BaLa2In2S7 (Pbam), on the r2SCAN structure; G0W0 from r²SCAN, plus r²SCAN's shift by spin-orbit coupling; calculated band gap Eg 2.6 eV
monoclinic NiP2; PBE0; calculated band gap Eg 1.8 eV [experimental value: optical gap 0.73 eV (300 K, direct)]